DFT results

[PET-OMat-S (machine-learned potential)] Hf2TiNb2N5 [R3m, #160]: energy of formation = -1.47 eV/atom